Within r2SCAN, InMg2Pt (P63/mmc) is found to have a magnetic moment of 0.00 μB per atom.
NaBaZrSbO6 (R3) was studied in r2SCAN, where its magnetic moment equals 0.00 μB per atom.
Within r2SCAN, InHf3N2 (P63/mmc) is found to have a magnetic moment of 0.00 μB per atom.
La5RhTe4 (P4/nmm) was studied in PBEsol, where its magnetic moment equals 0.00 μB per atom.
GeNi2O7TlV (R-3) was studied in r2SCAN+U, where its magnetic moment equals 0.00 μB per atom.
Within r2SCAN, BaCs2Ga4O32Sb8Zn4 (P1) is found to have a magnetic moment of 0.00 μB per atom.
Within rev-vdW-DF2, Cl2Cs2PdRb2Te2 (Pbam) is found to have a magnetic moment of 0.00 μB per atom.
AuN2Re (P42/mmc) was studied in r2SCAN, where its magnetic moment equals 0.00 μB per atom.